Simulation summary

monoclinic zirconium oxide (P21/c, #14), substitutional Si impurity at the Zr site, charge +1, spin 1/2, about C1 symmetry, nucleus: Zr with 7 O at 2.03 to 2.29 Å, 2.12 Å from the atom with the most spin by PBEsol on HSE06 geometries (remark: the isotropic part lacks core polarization) → Zr-91 spin-dipolar hyperfine constant A_dip (A∥ = A_iso + 2A_dip) 0.42 MHz
an O vacancy near the interface of amorphous HfO2 on monolayer MoS2, 6.1 Å into the amorphous HfO2 from interface 1, at a site bonded to 3 Hf by HISS (remark: one site in one model; shallow levels aren't counted; includes a wider rearrangement of the stack; a lower structure may be missing) → stable charge state across the band gap of monolayer MoS2 2 e
CO2 on F-precovered Ir(111) (13.6 F/nm²), 1.03 nm² cell by rev-vdW-DF2 (remark: this method missed its lab check on clean surfaces; it binds differently on the clean surface) → coverage-induced change in adsorption energy from the clean surface (positive if weaker) -0.58 eV
theta-aluminium oxide, complex of an O vacancy and an Al vacancy, in its lowest form at each charge by DD-r2SCAN (remark: the supercell may bias an open shell's anisotropy; not checked against measurements) → strain derivative of the defect formation energy, dE_f/dε, for biaxial tension in the (001) plane, q = +1, EF at the VBM 70 meV/%, formation energy strain slope, uniaxial tension ∥ [100], q = +1, EF − E_VBM = 0 -2 meV/%
dissociation of gaseous SnH2(OH)2⁺ into SnH(OH)2 and H⁺ by ωB97M-V//ωB97X-D3(BJ) (remark: not checked against measurements) → dissociation energy (T = 0 K) 6.38 eV
non-crystalline SiO2 with 4.1 surface OH groups per square nanometer, reaction [C2H3O2]* + Ru(EtCp)2 → EtCp* + [C2H3O2]Ru(EtCp) (Ru(EtCp)2 = bis(ethylcyclopentadienyl)ruthenium) at a full inhibitor layer of acetic acid (bound by AcOH + OH* → C2H3O2* + H2O; 3.4 per nm²), 1.45 nm² cell by rev-vdW-DF2//r2SCAN+rVV10 (remark: not checked against measurements; from a constrained structure, not a true saddle; one patch of a glass that a learned potential made; the slab has a lower form) → transition-state energy relative to the separated reactants 2.23 eV, barrier height measured from the adsorbed state 2.97 eV
SiMe4 adsorbed on Si(100)-(2×1), with one H on each dimer atom, coverage 0.85 per nm², intact by RPBE-D3//r2SCAN+rVV10 (remark: not checked against measurements) → adsorption energy E_ads (negative = exothermic) -0.30 eV
MoF6 adsorbed at the hydroxylated (001) surface of anatase TiO2, with a terminal OH density of 4.7 nm⁻², coverage 0.78 per nm², reacted: split into MoOF5 (with O from the surface, on Ti) and F (on Ti), 1 Mo-F bond opened by rev-vdW-DF2//r2SCAN+rVV10 (remark: not checked against measurements; the real surface's reconstruction is left out; other products may be lower) → ΔE_ads, reactive, from the gas phase (exothermic < 0) -1.70 eV